Simulation summary

[r2SCAN] AlC2LiNb4 [P-6m2, #187]: DOS near E_F (about ±0.2 eV) = 0.485 states/eV per atom
[MS-B86bl] Al3Co4Si [R3, #146], +3.6% [1-100]/[0001] shear strain: DOS near E_F (about ±0.2 eV) = 0.739 states/eV per atom